DFT results

GeSiO4 [P2], -1.5% uniaxial strain along [001], other dimensions held by DFT (r2SCAN) -> effective mass of electrons 0.50 m_e